Calculated properties

Task: estimate the OFR2 result for Mg3Zn2Ag3 in P-62m.
Answer: average DOS within approximately ±0.2 eV of the Fermi level 0.314 states/eV per atom